[GGA-PBEsol] Na2Ti2Sb2O (I4/mmm), Mg incorporated on the Na sublattice, 10% Mg: density of electronic states g(E) within roughly 0.4 eV on either side of the Fermi level = 0.497 states/eV per atom